{"compound": "amorphous SiO2 with 4.1 OH per nm²", "system": "band of the O-H stretch of hydrogen-bonded OH bonded to Si (one mode per cell) at the reacting site after the step O-H* + O-HfBr3* → (O)2HfBr2* + HBr (earlier: HfBr4 binds at O-H and loses Br as HBr), 1.5 nm² cell", "method": "rev-vdW-DF2", "remark": "not checked against measurements; one small patch, and a learned potential made the glass; the product may have lower forms", "IR band intensity per simulation cell (electric field along the surface normal) [km/mol]": 1.1}